Calculated properties

Task: estimate the DFT-HSE06 result for Ca on In's site in bixbyite In2O3 (space group Ia-3) (charge 0, spin 1/2, on the In site with 6 O at a mean 2.18 Å, about C1 symmetry, nucleus: O with 2 In at 2.16 to 2.23 Å and 1 Ca at 2.42 Å, with the most spin) (remark: a lower, rearranged state exists).
Answer: smallest-magnitude principal value of the ¹⁷O hyperfine tensor 74.9 MHz, intermediate-magnitude principal value of the ¹⁷O hyperfine tensor 77.1 MHz, ¹⁷O principal hyperfine coupling constant (largest in magnitude) -272 MHz and core spin-polarisation contribution to A_iso(¹⁷O) 99.7 MHz

Q: What does PBEsol ΔSCF on r²SCAN+rVV10 geometries give for a C atom (in C6H15InN; bonded to 2 H and 2 C) of reacted (3-dimethylaminopropyl)dimethylindium (split into C6H15InN (on O) and CH3 (on In)) on bare a-InGaZnO4 (surface concentration Γ = 0.86 nm⁻²) (remark: not checked against measurements; one small patch, and a learned potential made the glass; other products may be lower)?
A: The core-level C 1s binding-energy shift (relative to C bonded to 2 H and 2 C in gaseous InMe2(dmp)) is 0.37 eV.

Task: estimate the r²SCAN+rVV10//rev-vdW-DF2 result for Si(CH3)(OC(CF3)(CHC(CF3)(O))) adsorbed on Ru(0001) (remark: the same calculation in rev-vdW-DF2 missed its lab check).
Answer: formation energy relative to CH4(g), SiH4(g), H2O(g), HF(g) and H2(g) 6.26 eV

Q: What does DFT-r2SCAN give for Mg-Si co-doped wurtzite GaN with 16.7% Mg and 16.7% Si on the cation sites ((0001) layer biaxially strained by +2%, one Ga32Mg8Si8N48 quasirandom cell, no configurational averaging) (remark: the same calculation in r2SCAN+rVV10 missed its lab check)?
A: The ion-clamped dielectric constant perpendicular to c is 5.15 and the ε∞ (E ∥ c) is 5.20.

Q: What does a collision-limit estimate on PBE0-D3(BJ) give for the gas-phase reaction Mo(thd)3 → Mo(thd)2 + thd (thd: 2,2,6,6-tetramethyl-3,5-heptanedionato) (remark: not checked against measurements)?
A: The upper-bound log10 k(p→∞) at 200 °C, with k in s⁻¹ is -23.5, the upper-bound log10 k(p→∞) at 300 °C, with k in s⁻¹ is -15.6 and the upper-bound log10 k(p→∞) at 400 °C, with k in s⁻¹ is -10.0.

Task: estimate the RPBE result for MeSH adsorbed on bare θ-TaN(0001), ending in Ta (coverage 1.12 × 10¹⁴ cm⁻², molecular state) (remark: the same calculation in r2SCAN+rVV10 missed its lab check; the surface is metastable, as it has a lower form; at best metastable, as a reacted form is lower in r2SCAN+rVV10).
Answer: adsorption energy, negative when adsorption is favourable -1.35 eV

Task: estimate the r²SCAN+rVV10 result for the band of the Hf-O stretch of OH bonded to Hf (mixed with the torsion of OH bonded to Hf; one mode per cell) at the reacting site before the step OH* + aniline → NHPh* + H2O on hydroxylated monoclinic HfO2(-111) with terminal and bridging OH densities of 2.3 and 2.3 nm⁻² respectively (in-plane cell area of 1.3 nm²).
Answer: average bond length for the stretching mode 2.037 Å, Cartesian force constant of the bonded pair projected onto the bond axis 12.6 eV/Å² and weight of the assigned motion in the band 68 %

Task: estimate the DFT-PBEsol result for perovskite CaTiO3 with 1 Ga for Ti and 1 F for O in 8 formula units (lowest arrangement found, stress-free, space group P1, pseudocubic axes a ≤ b ≤ c, single domain at 0 K and fixed strain) (remark: the same calculation in r2SCAN+rVV10 missed its lab check; functionals disagree on how polar it is; the cell is polar, so this may be a frozen ferroelectric's response; r2SCAN+rVV10 overestimates undoped CaTiO3's permittivity).
Answer: avg. static dielectric constant κ 142, εa(0) 122, b-axis static k value 166 and εc(0) 138

Q: What does DD-RSH-CAM give for a Sn atom occupying an In lattice site in monoclinic ordered In0.125Al0.875N (space group #8) (atomically ordered alloy) (remark: a lower state may be missing; a further charge may be stable; this method missed its lab check)?
A: The maximum stable charge state is 1 e and the minimum stable charge q_min is -1 e.

Task: estimate the rev-vdW-DF2 result for the elementary step CH3C(C)O* → CH3CC* + O* on the Ru/Si-terminated (110) surface of RuSi in the CsCl structure type (remark: the barrier may be far too high, as the path may not begin at the reactant's lowest pose).
Answer: stretched C-O bond length in the TS geometry (bond breaking) 1.97 Å, imaginary frequency of the transition state (magnitude, rigid slab) 315 cm^-1, net charge on the adsorbate at the saddle point (Bader partitioning) -2.03 e and zero-point energy correction to the forward activation energy -0.06 eV

Q: What does a mean-field microkinetic model on r²SCAN+rVV10//rev-vdW-DF2 (worse than guessing on published processes) give for the thermal ALD cycle Ni(CH2CHCH2)2 → purge → SiH4 → purge → H2 → purge for NiSi on the Ni/Si-terminated (111) surface of NiSi (doses: 10 Pa for 2 s then 100 Pa for 10 s then 100 Pa for 10 s, with 5 s purges) (remark: this model missed its lab check; growth from the precursor alone may be false; the model has no sink for the precursor's carbon, so any that stays limits growth; self-limited growth, off the film's composition, with solid C favoured)?
A: The net growth per cycle (GPC) of Ni at 300 °C is 3.0 atoms/nm² and the net growth per cycle (GPC) of Si at 300 °C is 6.0 atoms/nm².

Q: What does DD-RSH-CAM give for a F atom occupying an O lattice site in orthorhombic ordered Hf0.5Zr0.5O2 (space group #65) (site 4g, first coordination shell of 1 Hf and 2 Zr, d_avg = 2.10 Å)?
A: The minimum F–Hf interatomic distance in charge state +1 is 2.23 Å, the off-center displacement of F (charge state +1) is 0.02 Å, the minimum F–Hf interatomic distance in charge state 0 is 2.21 Å, the off-center displacement of F (charge state 0) is 0.04 Å, the minimum F–Hf interatomic distance in charge state -1 is 2.17 Å and the off-center displacement of F (charge state -1) is 0.46 Å.

Task: estimate the harmonic transition-state theory on rev-vdW-DF2 result for the dissociation of adsorbed Al(CH3CH(CH2)CH3)Cl into adsorbed Al(CH3CH(CH2)CH3) and adsorbed Cl on the Al-terminated Al3Ta(110) surface (remark: this method missed its lab check on barriers; no saddle was found on the path).
Answer: log10 of the forward rate constant in s⁻¹ at 200 °C 8.3, log10 of the forward rate constant in s⁻¹ at 300 °C 9.2 and log10 of the forward rate constant in s⁻¹ at 400 °C 9.9

Q: What does HSE06-D3//r²SCAN+rVV10 give for AlMe2Cl adsorbed on diamond(100)-(2×1), with one H on each dimer atom (coverage 0.99 × 10¹⁴ cm⁻², molecular state) (remark: not checked against measurements)?
A: The adsorption energy relative to ½ [AlMe2Cl]2 is 0.20 eV.

Task: estimate the r²SCAN-D4//ωB97X-D3(BJ) result for dissociative ionization of gas-phase AlCl(OH) by electron impact to give Al(OH)⁺ + Cl + 2e⁻ (remark: not checked against measurements).
Answer: thermochemical threshold at 0 K 12.03 eV

Task: estimate the CCSD(T)//ωB97X-D3(BJ) result for gaseous Al(O2CH)3 (name: tris(formato)aluminium) (remark: not checked against measurements; the ion is at best metastable).
Answer: AEA (anion rearranges) -0.08 eV and vertical detachment energy of the isomerized anion 2.43 eV

Q: What does DFT-HSE06 give for a Sn atom occupying a S lattice site in zincblende cadmium sulfide?
A: The minimum Sn–S interatomic distance in charge state +4 is 2.60 Å, the off-center displacement of Sn (charge state +4) is 2.04 Å, the minimum Sn–Cd interatomic distance in charge state +1 is 2.91 Å, the off-center displacement of Sn (charge state +1) is 0.02 Å, the minimum Sn–Cd interatomic distance in charge state 0 is 2.69 Å and the off-center displacement of Sn (charge state 0) is 0.05 Å.

Q: What does rev-vdW-DF2 give for the reaction MoOCl3* → MoCl3* + O* on Mo(110) (remark: it probably has a faster way to split; further bonds break past the saddle)?
A: The stretched Mo-O bond length in the TS geometry (bond breaking) is 2.72 Å, the imaginary frequency of the transition state (magnitude, rigid slab) is 35 cm^-1, the net charge on the adsorbate at the saddle point (Bader partitioning) is -2.11 e and the zero-point energy correction to the forward activation energy is -0.01 eV.

Task: estimate the PBEsol ΔSCF on r²SCAN geometries result for the mean line of the regular Zr atoms 3 to 5.5 Å from the metal in the amorphous ZrO2 in a stack of pair of Pt(111) electrodes separated by amorphous ZrO2 (remark: one small model of the interface; the oxide's binding energies are probably too high).
Answer: Zr 3d binding-energy shift from gaseous ZrF4 (Fermi-level reference for the solid, vacuum-level reference for the gas) -9.68 eV

Q: What does transition-state theory on optB88-vdW//r²SCAN+rVV10 give for bis(ethylcyclopentadienyl)ruthenium adsorbed on a full inhibitor layer of butanal (bound by butanal + H* → C4H9O*; 3.0 per nm²), less one molecule per cell, on hydroxylated monoclinic ZrO2(-111) with 4.5 bridging OH nm⁻² (A = 1.33 nm² per cell) (remark: not checked against measurements; with estimated vibrations)?
A: The activation energy for molecular desorption from the Arrhenius equation at 250 °C is 1.24 eV, the log10(k_des/s⁻¹) for molecular desorption at 150 °C is 3.5, the log10(k_des/s⁻¹) for molecular desorption at 250 °C is 6.3 and the log10(k_des/s⁻¹) for molecular desorption at 350 °C is 8.2.

Task: estimate the DFT-r2SCAN result for a free-standing 1.06 nm thick (110) film of IrAl (space group Pm-3m) (5 atomic layers, with 7.9 F atoms/nm² adsorbed in an ordered layer on the top face) (remark: not checked against measurements).
Answer: energy of adsorption per fluorine atom from 1/2 F2, negative when bound, neglecting zero-point vibrations -3.58 eV

Task: estimate the r²SCAN-D4//ωB97X-D3(BJ) result for gas-phase IrH2F fragmenting into IrHF and atomic hydrogen (remark: not checked against measurements; a ground state's spin is unsure).
Answer: ΔE_diss(0 K) 3.23 eV

Task: estimate the rev-vdW-DF2 result for In in place of one Si atom in the top plane of the Si-terminated MnP-type RhSi(011) surface (cell edges b₀ < a₀ < c₀).
Answer: h_In above the clean-surface top atomic plane 0.64 Å, shift of In from its lattice site 0.64 Å, d_min(In–Rh) 2.69 Å, d_min(In–Si) 2.86 Å, q_Bader(In) 0.49 e and maximum relaxation distance of any host atom 0.14 Å

Q: What does DD-r²SCAN give for an O–vacancy defect pair (O_i–V_Si) in silicon (Si) (total spin moment of 1 μB in the +1 charge state and 0 μB in the 0 charge state)?
A: The mass-weighted structural difference ΔQ = (Σ mi ΔR_i²)^½ between charge states +1 and 0 is 4.87 amu^½ Å and the ΔR_max between charge states +1 and 0 is 0.56 Å.

Task: estimate the r²SCAN ΔSCF on r²SCAN+rVV10 geometries result for a Cl atom (bonded to Al) of gaseous chlorodimethylaluminium (AlMe2Cl) (single molecule in vacuum) (remark: its lab check passed, but lacked some of these elements).
Answer: EB(Cl 2p3/2) (E_vac = 0, calibrated to one experimental line) 205.35 eV, Cl 2p3/2 XPS chemical shift referenced to the Cl atom bonded to H in the free HCl molecule -2.04 eV, initial-state contribution to the Cl 2p3/2 core-level shift relative to Cl bonded to H in gas-phase HCl -1.02 eV and final-state contribution to the Cl 2p3/2 core-level shift relative to Cl bonded to H in gas-phase HCl -1.02 eV

Q: What does scalar-relativistic r²SCAN give for the Sc–Au pair (neutral atoms, isolated) (lowest electronic state found, unrestricted calculation)?
A: The spin-squared expectation value ⟨S²⟩ at 0.7 Å is 2.02, the spin-squared expectation value ⟨S²⟩ at 0.8 Å is 2.02, the spin-squared expectation value ⟨S²⟩ at 0.9 Å is 2.02, the spin-squared expectation value ⟨S²⟩ at 1 Å is 2.02, the spin-squared expectation value ⟨S²⟩ at 1.1 Å is 2.02 and the spin-squared expectation value ⟨S²⟩ at 1.2 Å is 2.02.

Q: What does harmonic transition-state theory on RPBE//rev-vdW-DF2 give for the reaction AlH3(N(CH3)3)* → AlH2(N(CH3)3)* + H* on Al-terminated RuAl(100) precovered with 2.5 acac per nm² (1.61 nm² cell, acac: acetylacetonate) (remark: may be too fast, as any rise to the separated fragments isn't counted; the reactant is unbound in this method, so this means little)?
A: The log10 of the forward rate constant in s⁻¹ at 200 °C is 4.7, the log10 of the forward rate constant in s⁻¹ at 300 °C is 6.2 and the log10 of the forward rate constant in s⁻¹ at 400 °C is 7.3.

Q: What does DFT (LDA) give for the Ruddlesden-Popper phase Sr3Ti2O7 with 1 K-for-Sr and 1 Ta-for-Ti substitutions per 2 formula units (lowest arrangement found, stress-free, space group C2, the ideal Ruddlesden-Popper cell's axes a ≤ b) (remark: not checked against measurements; the cell is polar, so this may be a frozen ferroelectric's response; its symmetry isn't settled; includes local shifts around the defects)?
A: The ionic contribution to the polarization based on formal charges is 3.3 μC/cm2.

Task: estimate the r²SCAN+rVV10 result for Ru(EtCp)2 adsorbed on Si0.5Ge0.5(100), with OH on each dimer's Si and H on its Ge, on alternate sides of the row (coverage 0.82 × 10¹⁴ cm⁻², molecular state) (remark: one random arrangement of the alloy).
Answer: deformation energy of the surface 0.09 eV, deformation energy of the adsorbate 0.03 eV, interaction energy of the deformed adsorbate and surface -1.06 eV and dispersion component of the adsorption energy from the nonlocal correlation functional -0.56 eV

Q: What does DFT-r2SCAN give for oxygen atom at a regular site near the amorphous HfO2/amorphous InGaZn4O7 interface (0.1 Å into the amorphous InGaZn4O7 from interface 2, total charge +1, reaction: O-H → H on another O, sought towards the channel's middle) (remark: one path at one site in one model; only H's modes are counted, with one too many at the saddle; not checked against measurements)?
A: The zero-point energy contribution to the forward reaction barrier for hydrogen (¹H) is -0.087 eV, the zero-point energy correction to the forward activation energy, with deuterium is -0.062 eV, the zero-point contribution to the barrier of the back reaction with hydrogen is -0.114 eV, the ΔZPE of the reverse barrier with deuterium is -0.081 eV, the zero-point vibrational energy (ZPVE) correction to the energy of reaction, with H is 0.027 eV and the ZPE correction to the reaction energy (D) is 0.019 eV.

Q: What does transition-state theory on r²SCAN+rVV10 give for the reaction C5H13O2Si* + H* → C3H8 + C2H6O2Si* at a full inhibitor layer of trimethoxy(propyl)silane (bound by Si(nPr)(OMe)3 + H* → SiC5H13O2* + CH4O; 2.0 per nm²) on a-TiO2 with an OH site density of 4.1 sites/nm² (A = 1.46 nm² per cell) (remark: this method missed its lab check on layers' densities and losses; a higher saddle may lie on the way; one patch of a glass that a learned potential made; other bonds change too)?
A: The Arrhenius Ea of the forward reaction at 250 °C is 1.80 eV, the common logarithm of the preexponential factor (in s⁻¹) of the forward rate constant at 250 °C is 13.4, the decadic logarithm of the rate constant for the forward step in s⁻¹ at 250 °C is -4.0 and the decadic logarithm of the reverse reaction rate constant, k in s⁻¹, at 250 °C is -6.6.

Q: What does r²SCAN on r²SCAN+rVV10 geometries give for a surface N atom (bonded to H and Si, and to C of the adsorbate; 0.3 Å below the adsorbate-free surface's top heavy atom) beside reacted RuCpEt(CO)2 (inserted into a surface Si-N bond) on amorphous Si3N4 slab terminated by NH2 (4.3 nm⁻²) and NH (4.3 nm⁻²) (surface concentration Γ = 0.86 nm⁻²) (remark: one small patch, and a learned potential made the glass; the surface is metastable, as it has a lower form; other products may be lower)?
A: The ground-state partial charge on N from Bader analysis is -1.59 e and the q_Bader(N) with the core hole (hole charge included) is -1.42 e.